Computed values

According to hybrid DFT (HSE06), a Ga dangling bond with N_3 back-bonding and an added O, near the Si$_3$N$_4$/GaN interface on the polar faces (interface 1 (Si$_3$N$_4$ on Ga-polar GaN(0001)), 0.6 Å into the GaN) (remark: one site in one model; shallow levels aren't counted; a lower structure may be missing; the passivant also bonds to other atoms; the defect moves or rebonds away from this site) has a stable charge with the Fermi level at the VBM of GaN of 1 e and a stable charge with the Fermi level at the CBM of GaN of -1 e.